First-principles data

1. orthorhombic SnGa2Sc5 (Fmmm), Zn at the Sn position, 1 in 4: r²SCAN cell parameter a 10.27 Å, lattice parameter b 10.27 Å, cell length c 13.02 Å, average distance from the impurity site to the 10 nearest atoms 3.019 Å, atomic volume change ΔΩ/Ω_0 -0.818 %